CaNi2SiAs(100) surface (space group I4mm), 7.9 Å thick layer; r2SCAN meta-GGA; E_surf: 1.3 J/m²
CeNiSb2(101) surface (space group P4/nmm), 11.8 Å thick layer; r2SCAN meta-GGA (remark: doubtful: it includes the strain energy of another functional's geometry); E_surf: 0.8 J/m²